{"formula": "hexafluorobutadiene adsorbed on Si(100)-(2×1), with one OH and one H on each dimer, and every OH on the same side of the row", "case": "coverage 0.85 per nm², intact", "xc": "r2SCAN+rVV10", "remark": "at best metastable, as a reacted form is lower in r2SCAN+rVV10", "Bader net charge on the adsorbed molecule or its fragments [e]": -0.03, "vacuum level shift upon adsorption [eV]": -0.01}
{"formula": "HfZrO4", "sg": "Pc", "case": "Pt on Hf's site, net spin 0 μB at charge -2 and 1 μB at charge -3, in a metastable form at charge -3", "xc": "DD-r2SCAN + one-dimensional multiphonon theory with HSE06 coupling", "remark": "one charge is never the lowest (negative U); such values missed their lab check badly, and real capture can be far faster", "σn (direct multiphonon, 300 K, q = -2) [cm²]": 2.2e-18}
{"formula": "aqueous reaction Si(NH2)F2-NHSiH3 + F⁻ (Si–N cleavage, SiN_x cluster model)", "case": "3 extra explicit H2O, [etchant] = 1 M, associative pathway", "xc": "ωB97M-V/SMD//B3LYP-D4", "remark": "this method missed its lab check; in ωB97M-V/SMD it lies below a neighboring minimum, so is no barrier from that side", "free energy ΔG at 25 °C of transition state 5 (transfer of hydrogen) relative to the free reactants [kJ mol⁻¹]": 5.0}
{"formula": "formation of CH2* and NH* from CH2NH* on (021)-oriented C49-TiSi2 with silicon termination (axis convention a < c < b)", "xc": "r2SCAN+rVV10//rev-vdW-DF2", "remark": "the same calculation in rev-vdW-DF2 missed its lab check", "apparent activation barrier, referenced to the gas-phase reactant [eV]": -1.27}